Computed values

LDA gives OsAsSb (space group Pmn21, #31) (remark: doubtful: it includes the strain energy of another functional's geometry) an E_f of -0.1 eV/atom.
LDA predicts that B2NP (space group Pmc21, #26) (remark: doubtful: it includes the strain energy of another functional's geometry) has an E_f of -0.5 eV/atom.
PBEsol gives YZn2AlSi (space group Imm2, #44) an E_f of -0.4 eV/atom.
BLYP gives HfSnO4 (space group P-421m, #113) an E_f of -2.6 eV/atom.
HSE06 gives LaP2O4I (space group P4/mmm, #123) (remark: doubtful: it includes the strain energy of another functional's geometry) an E_f of -1.4 eV/atom.
OFR2 predicts that In5GaP4As2 (space group P1, #1) (remark: doubtful: it includes the strain energy of another functional's geometry) has an E_f of -0.3 eV/atom.
PET-OMat-S (machine-learned potential) gives AgCuCdGeSe4 (space group I-4, #82) an E_f of -0.3 eV/atom.
PET-OMat-S (machine-learned potential) predicts that Cd4STe3 (space group C2/m, #12) has an E_f of -0.3 eV/atom.